With HISS, we obtain for a Si DB backed by three Si atoms near the Si(001)/SiO<sub>2</sub> interface (0.7 Å into the Si from interface 2, total charge 0, reaction: Si• + H2 → Si-H + H) (remark: one path at one site in one model; the released atom ends up bonded, not free; an end point may not be fully relaxed; more than one step, with one saddle converged; the same calculation in HSE06 missed its lab check) a transition-state energy relative to the isolated neutral dangling bond and gas-phase H<sub>2</sub> of 1.17 eV.
With r2SCAN, we obtain for an N DB with two Si back bonds near the Si<sub>3</sub>N<sub>4</sub>/Al<sub>0.25</sub>Ga<sub>0.75</sub>N interfaces on the polar faces (5.5 Å into the amorphous Si3N4 from interface 1, the metal face, (0001), of Al0.25Ga0.75N against Si3N4, total charge 0, reaction: N• + H2 → N-H + H) (remark: one path at one site in one model; the released atom ends up bonded, not free; not checked against measurements) a transition-state energy relative to the isolated neutral dangling bond and gas-phase H<sub>2</sub> of 1.13 eV, a FS energy referenced to the separated reactants, neutral dangling bond and gas-phase H<sub>2</sub> of 0.06 eV and a reaction energy for infinitely separated reactants and products of 0.03 eV.
With r2SCAN, we obtain for a carbon dangling bond back-bonded to three silicon atoms near the interface of SiO<sub>2</sub> on the polar basal faces of 4H-SiC (model #4) (0.8 Å into the 4H-SiC from interface 2, the C face, (000-1), of 4H-SiC against SiO2, total charge 0, reaction: C• + H2 → C-H + H) (remark: one path at one site in one model; the same calculation in HSE06 missed its lab check) a transition-state energy relative to the isolated neutral dangling bond and gas-phase H<sub>2</sub> of 0.99 eV and a reaction energy for infinitely separated reactants and products of 0.33 eV.